DFT results

compound; symmetry; method; bulk elastic modulus [GPa]
Ti5In; Cmmm; PET-MAD-S 1.6 (machine-learned potential); 99
In4Se3S; P2/m; rVV10; 28